Simulation summary

Formula & Symmetry & System & Functional & Remark & Result \\
\hline
hafnium niobium oxide (Hf$_3$NbO$_8$) & Amm2, no. 38 & -3% strain applied along the [010] axis & PBEsol & - & ΔE vs. the undeformed cell 7.959 meV/atom; uniaxial stress σ (positive in tension) -7.818 GPa \\
BiInSe3 & - & sheet, +3% biaxial strain in its plane & MACE-MPA-0 (machine-learned potential) & - & ΔE vs. the undeformed cell 13.51 meV/atom; average in-plane stress (tensile positive) 2.337 N/m \\
magnesium aluminum arsenide (Mg$_{10}$AlAs) & Amm2, no. 38 & uniaxial strain ∥ [010]: +2.4%, transverse dimensions constant & PBEsol & doubtful & ΔE vs. the undeformed cell 2.719 meV/atom \\
TiNbRu4IrAl3 & Amm2 & -0.75% biaxial strain in the (100) plane & r2SCAN & - & ΔE vs. the undeformed cell 2.340 meV/atom; avg. in-plane stress (+ = tension) -3.233 GPa \\
lead tin selenide (Pb$_4$SnSe$_5$) & I4/mmm, no. 139 & (001) in-plane biaxial strain of -1% & GFN1-xTB (tight binding) & - & ΔE vs. the undeformed cell 4.993 meV/atom; avg. in-plane stress (+ = tension) -3.144 GPa \\
β-V$_2$Zn$_2$O$_7$ & C2/m, no. 12 & -2.4% strain applied along the [100] axis & PBEsol & - & ΔE vs. the undeformed cell 1.865 meV/atom; uniaxial stress σ (positive in tension) -2.014 GPa \\
Nb$_2$AsP & Imm2, no. 44 & (001) in-plane biaxial strain of +0.5% & PET-MAD-S 1.6 (machine-learned potential) & - & ΔE vs. the undeformed cell 0.751 meV/atom; avg. in-plane stress (+ = tension) 1.431 GPa \\
Sn$_2$Pb$_2$I$_7$Br & - & isolated sheet, strained +4% along both in-plane axes & r2SCAN & - & ΔE vs. the undeformed cell 11.50 meV/atom; average in-plane stress (tensile positive) 0.715 N/m \\
tungsten molybdenum oxide (WMoO$_6$) & Amm2, no. 38 & +2.4% shear deformation between [100] and [010] & PBE & - & ΔE vs. the undeformed cell 1.536 meV/atom; shear stress 1.398 GPa \\
HgCd$_2$SeTe$_2$ & P3m1, no. 156 & (0001) in-plane biaxial strain of -0.75% & r2SCAN & - & ΔE vs. the undeformed cell 0.865 meV/atom; avg. in-plane stress (+ = tension) -0.484 GPa \\
rock-salt SnSb & Fm-3m, no. 225 & -1% strain applied along the [111] axis & LDA & - & ΔE vs. the undeformed cell 0.354 meV/atom; uniaxial stress σ (positive in tension) -0.398 GPa \\
In$_3$PAsSb & Cm, no. 8 & (001) in-plane biaxial strain of +0.75% & PBE & - & ΔE vs. the undeformed cell 0.836 meV/atom; avg. in-plane stress (+ = tension) 0.587 GPa \\
tantalum niobium telluride (TaNbTe$_4$) & P-6m2, no. 187 & +2% biaxial (0001) strain at constant perpendicular cell length & rev-vdW-DF2 & doubtful & ΔE vs. the undeformed cell 7.999 meV/atom \\
AlGa$_2$PAs$_2$ & P3m1, no. 156 & +1% biaxial (0001) strain at constant perpendicular cell length & PBE & - & ΔE vs. the undeformed cell 2.365 meV/atom; avg. in-plane stress (+ = tension) 1.632 GPa \\
SnSi4Ge11 & Pm & +2% biaxial strain in the (010) plane & PBEsol & - & ΔE vs. the undeformed cell 8.753 meV/atom; avg. in-plane stress (+ = tension) 2.939 GPa \\
Si$_3$Ge$_3$N$_8$ & Pm, no. 6 & +4.5% shear deformation between [100] and [010] & MACE-MPA-0+D3(BJ) (machine-learned potential) & - & ΔE vs. the undeformed cell 5.303 meV/atom; shear stress 3.316 GPa \\